First-principles data

Within HSE, the (0 0 1) facet of HoVO<sub>4</sub> (holmium orthovanadate) (No. 88) (5.5 Å slab) is found to have an electron affinity of 3.72 eV.
Within r²SCAN, C substituting for N (next to 5 Hf and 1 Zr) in Hf3Zr2N4 (C2/m) (25% C) is found to have a lattice constant a of 10.77 Å, a lattice constant b of 3.237 Å, a lattice constant c of 7.930 Å, a mean distance from the doped site to its 6 nearest neighbours of 2.278 Å and a change in volume per atom of 1.787 %.
AgAuCaPd (No. 119) was studied in r²SCAN, where its density of states within about 0.2 eV of the Fermi level equals 0.249 states/eV per atom and its mean Fermi velocity equals 9.181 10⁵ m/s.
Within r²SCAN, the (0 0 1) facet of Bi<sub>2</sub>HgSn<sub>2</sub> (No. 2) (23.0 Å slab) (remark: doubtful) is found to have a density of states within about 0.2 eV of the Fermi level of 0.491 states/eV per atom.
AgAl<sub>3</sub>Y<sub>4</sub> (No. 123) was studied in GGA-PBEsol, where its elastic constant C33 equals 83.46 GPa, its elastic constant C44 equals 59.05 GPa, its Poisson's ratio (Hill average) equals 0.303, its longitudinal speed of sound in a polycrystal equals 4.725 km/s, its transverse speed of sound in a polycrystal equals 2.514 km/s and its elastic Debye temperature equals 294.9 K.
CaCr<sub>3</sub>Ni<sub>3</sub>P<sub>6</sub>Sr<sub>2</sub> (No. 22) was studied in r²SCAN, where its density of states within about 0.4 eV of the Fermi level equals 0.607 states/eV per atom and its energy of mixing from SrCrNiP2 and CaCrNiP2 in the I-4m2 structure equals 6.534 meV/atom.
Au<sub>2</sub>HgSSe<sub>2</sub>SiTe (No. 8) was studied in GGA-PBEsol (remark: doubtful), where its lattice constant b equals 8.173 Å.
Within r²SCAN+D4, Ag<sub>2</sub>Al<sub>2</sub>Zn<sub>3</sub> (No. 12) is found to have a density of states within about 0.4 eV of the Fermi level of 0.294 states/eV per atom.
Within mTASK, the (100) surface of IrSnSe (P21/c) (11.8 Å film) is found to have an ionization potential of 3.91 eV.
A sheet of Nb<sub>2</sub>Te<sub>6</sub>Zr (No. 12) (layer number N = 1) was studied in optB86b-vdW (remark: doubtful: the cells may differ in a second way, such as a distortion that only some of them made, so their differences needn't come from the stated change), where its density of states within about 0.2 eV of the Fermi level equals 0.757 states/eV per atom.
Within r²SCAN, BaTi4S8 (R-3m) is found to have a lattice constant a of 6.886 Å and a lattice constant c of 22.85 Å.
Within r²SCAN+D3(BJ)-ATM+SOC, the (100) surface of Sc4TiSb5 (I4/mmm) (8.1 Å film) (remark: doubtful: it includes the strain energy of another functional's geometry) is found to have a surface energy of 1.22 J/m².
The (100) surface of Ag8In (I4/mmm) (13.0 Å film) was studied in GGA-PBEsol (remark: doubtful), where its work function equals 4.28 eV.
The (1 1 0) facet of CsS<sub>2</sub>SeTi (No. 2) (13.7 Å slab) was studied in SCAN+rVV10, where its electron affinity equals 3.64 eV.
Within HSE, the (10-10) facet of AgAl<sub>3</sub>Ge<sub>2</sub>Sc<sub>3</sub> (No. 189) (5.8 Å slab) is found to have a density of states within about 0.2 eV of the Fermi level of 0.135 states/eV per atom.
Co<sub>3</sub>Ni<sub>5</sub> (No. 65) was studied in r²SCAN, where its lattice constant a equals 6.891 Å, its lattice constant b equals 7.136 Å, its lattice constant c equals 3.455 Å, its density equals 9.194 g/cm³, its mean distance to the nearest neighbour equals 2.435 Å and its mean distance from Co to its 12 nearest neighbours equals 2.467 Å.
Ag2Te2Se (C2/m) was studied in GGA-PBEsol, where its lattice constant a equals 7.186 Å, its lattice constant b equals 4.085 Å, its lattice constant c equals 8.927 Å, its density equals 7.244 g/cm³, its mean distance to the nearest neighbour equals 2.754 Å and its β of the conventional cell equals 105.9 °.
Within GGA-PBEsol, a neutral vanadium-on-Cr antisite in V2MoCr (No. 225) (relative to the pure elements, supercell of 32 atoms) is found to have a formation energy of 0.05 eV.
Au substituting for Cu (next to 12 Cu) in AgCu4 (I4/mmm) (1 in 20) was studied in MACE-MPA-0 (machine-learned potential), where its substitution energy equals -0.15 eV.
Within SG4, a neutral Y<sub>i</sub> center in SeTeY<sub>2</sub> (No. 194) (32-atom simulation cell, with respect to the elemental phases) (remark: doubtful: it includes the strain energy of another functional's geometry) is found to have a formation energy of 3.36 eV.
NbSbTi<sub>2</sub> (No. 123) was studied in GGA-PBEsol, where its bulk modulus equals 140 GPa.
The (100) surface of PbSbO2I (Cmcm) (8.6 Å film) was studied in HISS, where its ionization potential equals 6.76 eV.
A neutral Y vacancy (site 1 of 2) in YHBrI (P-6m2) (32-atom cell) was studied in vdW-DF2 (remark: doubtful: the moment doesn't fit the electron count, so bands are partly filled on this k-mesh), where its net spin moment of the cell equals 0.770 μB and its largest spin moment on one atom equals 0.077 μB.
Within EAM (force field), CoFe<sub>3</sub>Ni<sub>3</sub>Pt (No. 69) is found to have a shear modulus (Hill average) of 50.69 GPa, a Young's modulus (Hill average) of 138.1 GPa and a Poisson's ratio (Hill average) of 0.363.
A neutral V<sub>Al</sub> center (site 2 of 2) in Al<sub>3</sub>Sc<sub>5</sub> (No. 123) (32 atoms per supercell) was studied in r²SCAN, where its mean outward shift of the defect site's first shell of neighbours equals -0.028 Å and its largest shift of a host atom equals 0.084 Å.
Within WC, the (1 1 0) facet of Bi<sub>2</sub>CaIn<sub>3</sub> (No. 15) (11.2 Å slab) is found to have a density of states within about 0.2 eV of the Fermi level of 0.290 states/eV per atom.
Within r²SCAN+D3(BJ), the (0 0 1) facet of In<sub>2</sub>IrO<sub>6</sub> (No. 136) (19.7 Å slab) is found to have a work function of 4.74 eV.
The (10-10) facet of F<sub>6</sub>PbZn (No. 148) (7.6 Å slab) was studied in vdW-DF2, where its ionization potential equals 8.95 eV.
Within HSE, a Na<sub>K</sub> center in rock salt potassium bromide (No. 225) (1 out of 16) is found to have a calculated widest gap near the Fermi level of 5.488 eV and a calculated gap between filled and empty levels of 5.488 eV. In the lab, undoped KBr (rock salt, Fm-3m) shows a band gap of 7.4 eV (mostly low-temperature values).
A Fe<sub>Pt</sub> center (next to 3 Ag and 9 Pt) in Ag<sub>2</sub>Pt<sub>3</sub> (No. 164) (1 out of 21) was studied in r²SCAN+rVV10, where its density of states within about 0.4 eV of the Fermi level equals 0.653 states/eV per atom, its spin polarisation near the Fermi level equals -6.93 %, its net spin moment of the cell equals 5.093 μB and its largest spin moment on one atom equals 3.632 μB.
CuIrNi<sub>6</sub>Ru<sub>8</sub> (No. 12) was studied in r²SCAN, where its formation energy equals 0.18 eV per atom.
Within r²SCAN, a Ge<sub>C</sub> center (site 1 of 3) in B<sub>4</sub>C (boron carbide) (No. 8) (1 out of 12) is found to have a substitution energy of 2.27 eV.